PBEsol gives the [1-10]-oriented step edge on the (110) face of rhodium in Fm-3m (no reconstruction, monolayer-high, from the (3 3 -1) vicinal surface with 5.7 Å wide terraces) (remark: the same calculation in r2SCAN+rVV10 missed its lab check; not converged with the slab's thickness or the k-mesh) an energy to form one repeat length of step edge of 6 meV and a step formation energy β per unit length of 2.2 meV/Å.
RPBE//rev-vdW-DF2 gives the reaction SiH2I2* → SiH2I* + I* on Si-terminated tetragonal MoSi2(112) precovered with 4.0 PF3 per nm² (1.24 nm² cell) (remark: the layer has a lower arrangement that the search missed; the surface itself rearranges; counts from the reactant's rearranged layer; the top may be too high, as its layer is in a higher form than the reactant's; the search may have missed a lower arrangement of the layer; only an estimate, as no saddle converged; it binds differently on the clean surface) a transition-state energy relative to that on the clean surface, both referenced to the gas phase of 0.79 eV.
rev-vdW-DF2 predicts that the reaction HI* → H* + I* on Ir(111) precovered with 7.8 Cl per nm² (1.03 nm² cell) (remark: not checked against measurements; the layer rearranges into a higher form than its reference, and a lower one may exist; the search may have missed a lower arrangement of the layer) has a reaction energy with each species adsorbed separately of -0.79 eV.
r2SCAN+rVV10 gives S on Se's site in rock-salt PbSe in Fm-3m a Bader charge of the S atom in charge state 0 of -1.05 e.
ωB97X-D3(BJ) gives the transition state for the gas-phase protolysis reaction MoCl5 + PH3 → Mo(PH2)Cl4 + HCl (reaction path with 2S+1 = 2) a bond-forming H···Cl distance of 1.50 angstrom and a MBO(H···Cl) for the bond being formed of 0.52.
rev-vdW-DF2 gives the reaction Co(Me-amd)2* → Co(Me-amd)* + Me-amd* on Co(0001) (Me-amd: N,N'-dimethylacetamidinate) a TS Co···N distance (bond cleavage) of 2.70 angstrom, a modulus of the imaginary harmonic frequency of the transition structure on a rigid slab of 108 cm-1, a Bader charge on the adsorbate in the transition state (net) of -0.78 e and a zero-point energy correction to the forward activation energy of -0.07 eV.
HSE06 gives a SH-treated Ga dangling bond (N3 back-bonded) near the SiO2/GaN interface on the polar faces (distance from interface 1 0.6 Å, within GaN, (0001) Ga-face in contact with SiO2) (remark: one site in one model; the site was built around H, so may be tight; a lower structure may be missing; the passivant also bonds to other atoms; its depth differs with its charge; not checked against measurements) an energy released on binding a free SH radical, E_F at the VBM of GaN of 1.08 eV.
r2SCAN gives a free-standing 0.48 nm diameter [110] nanowire of W2N in I41/amd (9 atoms per repeat, as W6N3) (remark: partly reconstructed from the ideal cut; magnetic here, unlike the bulk, perhaps spuriously; functionals differ widely on its moments; another spin state competes) a maximum atomic magnetic moment of 0.18 Bohr magnetons, a minimum local magnetic moment (negative if antiparallel to the largest) of -0.10 Bohr magnetons and a net magnetic moment per 9-atom cell (sum of atomic moments) of 0.00 Bohr magnetons.
PBEsol on HSE06 geometries predicts that C on B's site next to a vacancy of B in h-BN in P63/mmc (at the measured lattice, charge -1, spin 1/2, about Cs symmetry, nucleus: N with 2 B at 1.38 to 1.40 Å, 2.52 Å from the atom with the most spin) has an isotropic ¹⁴N hfcc of 81.7 MHz, a ¹⁴N anisotropic hyperfine constant b (A∥ = a + 2b) of 19.7 MHz, a ¹⁴N quadrupole coupling constant e²qQ/h of -0.92 MHz and a Voronoi atomic spin population ρ of 0.411 electrons.
PBEsol predicts that the bcc Mo Σ13 (510)[001] symmetric tilt grain boundary containing Rh (one segregated atom for every 0.76 nm² of boundary) (remark: only its sign in r2SCAN was checked against measurements) has a free-surface minus interface segregation energy per solute atom (Rice-Wang, negative = embrittling), with the solute at its as-cleaved surface site of -0.64 eV.
HSE06 predicts that Cu on Zn's site next to Mg on Zn's site in wurtzite ZnO in P63mc (charge 0, spin 1/2, about C1 symmetry) has a total spin population on the Cu atoms of 0.81 electrons, a total spin population on the Mg atoms of 0.00 electrons, a total spin population on the O atoms of 0.18 electrons and a total spin population on the Zn atoms of 0.01 electrons.
LAK on r2SCAN geometries gives an O atom (bonded to 1 In, 1 Ga and 2 Zn; 3.36 Å from the defect) at an O vacancy (charge +2; the missing O was bonded to 2 In and 1 Ga; nearest metals Ga at 2.3 Å, In at 2.5 Å, In at 2.6 Å, Zn at 2.9 Å and In at 3.1 Å) in amorphous In-Ga-Zn-O (In:Ga:Zn = 3:2:1) (remark: such values missed their lab check; a learned potential made the glass) an electric quadrupole coupling constant C_Q of the O-17 nucleus of -2.83 MHz.
HSE06-D3(BJ)//r2SCAN+rVV10 predicts that the reaction N-H* + Ge(OEt)4 → N-Ge(OEt)3* + EtOH (first ligand exchange) on (0001) face of β-Si3N4 bearing 6.0 NH2 and 6.0 NH per 100 Å² (lateral cell size 1.50 nm²) (remark: r2SCAN+rVV10 missed its lab check on barriers) has a barrier height ΔE‡ referenced to the adsorbed reactant state of 0.58 eV, a TS energy relative to isolated reactants of -0.31 eV, a backward activation energy from the adsorbed product complex of 0.60 eV and an effective barrier with desorption included (largest climb from any state to a later one along the reaction path) of 0.58 eV.
PBEsol ΔSCF on r2SCAN geometries gives the N–vacancy complex (N_P–V_P) in zinc-blende indium phosphide in F-43m (charge -1, atom: P with 4 In at 2.54 to 2.63 Å, 4.1 Å from the defect) (remark: such values missed their lab check, which had only other elements; one k-point can split like atoms by about 0.3 eV) a P 2p binding energy shift with respect to the pristine bulk of -0.43 eV.
HISS predicts that a Ge vacancy near the interface of SiO2 on Si0.75Ge0.25(001) strained to Si (6.1 Å into the Si0.75Ge0.25 from interface 2, at a site bonded to 1 Ge + 3 Si) (remark: one site in one model; a nearby site is lower; a lower state of another sort isn't counted; not converged with the cell's size; the same calculation in HSE06 missed its lab check) has a defect transition level (0/-1) above E_V of Si0.75Ge0.25 of 0.66 eV and a defect transition level (-1/-2) above E_V of Si0.75Ge0.25 of 1.06 eV.
HSE06//r2SCAN+rVV10 predicts that an adsorbed H monomer on ML 1T-HfSe2 (remark: the same calculation in r2SCAN+rVV10 missed its lab check on barriers; the program warned about an electronic state; may depend on the cell and k-mesh) has a hopping barrier along the easiest diffusion direction of 0.284 eV.